Simulation summary

## H interstitial in 2:1:3 (In:Ga:Zn) amorphous In-Ga-Zn oxide, averaged over samples
HSE06 + transition-state theory with r2SCAN prefactors results
remark: a learned potential made the glass; the activation energy is too high, to judge by measurements
log10 of the defect diffusivity in cm²/s, charge +1, 100 °C: -18.8
log10 of the defect diffusivity in cm²/s, charge +1, 200 °C: -15.1
log10 of the defect diffusivity in cm²/s, charge +1, 300 °C: -12.7
log10 of the defect diffusivity in cm²/s, charge +1, 400 °C: -11.0

## H interstitial in 10:1:1 (In:Ga:Zn) amorphous In-Ga-Zn oxide, averaged over samples
HSE06 (relaxed in HSE06) + transition-state theory with r2SCAN prefactors results
remark: a learned potential made the glass; the activation energy is too high, to judge by measurements
log10 of the defect diffusivity in cm²/s, charge +1, 100 °C: -20.2
log10 of the defect diffusivity in cm²/s, charge +1, 200 °C: -16.2
log10 of the defect diffusivity in cm²/s, charge +1, 300 °C: -13.5
log10 of the defect diffusivity in cm²/s, charge +1, 400 °C: -11.6